Computed values

Task: estimate the r²SCAN result for NiCo3Mn2(110) surface (Cmmm).
Answer: E_surf 2.34 J m-2

Q: What does r²SCAN give for MoTa35N18(310) surface (Cm)?
A: The E_surf is 3.03 J m-2.